DFT results

When Ca3Ni2Ge4 [C2/m] is calculated with r2SCAN meta-GGA, the mean Bader effective charge Q$_{B}$ of Ca is 1.36 e, the mean Bader effective charge Q$_{B}$ of Ni is -0.47 e and the mean Bader effective charge Q$_{B}$ of Ge is -0.79 e.